With r²SCAN, we obtain for CeMg2Si2-type Pd$_2$BaAs$_2$ a volume-normalised absorption cross-section of a small spherical particle in water over 400–700 nm of 22 μm²/μm³ and a volume-normalised absorption cross-section of a small spherical particle in water over 700–1350 nm of 12 μm²/μm³.
With r²SCAN, we obtain for strontium platinum phosphide (SrPt$_2$P) (P6$_2$22, hexagonal) a volume-normalised absorption cross-section of a small spherical particle in water over 400–700 nm of 17 μm²/μm³ and a volume-normalised absorption cross-section of a small spherical particle in water over 700–1350 nm of 6.0 μm²/μm³.